Computed values

formula	symmetry	method	magnetic moment [μB per atom]
antimony telluroiodide (SbTeI)	#62	r2SCAN+D4	0.00